DFT results

Formula	System	Method	Remark	ΔSBH_n (top interface, relative to unmodified) [eV]
short-circuited Mo(110)/Hf0.5Zr0.5O2(001)/Mo(110) capacitor with a polar Pca2_1 film	8 cation layers thick, ordered cation sublattice, bcc Mo matched to the film's in-plane cell, single-domain model with abrupt interfaces, polarization taken relative to cubic fluorite, Ta-substituted first electrode plane at the top interface, polarization pointing toward that interface	TASK on r²SCAN+rVV10 geometries	not checked against measurements	-0.33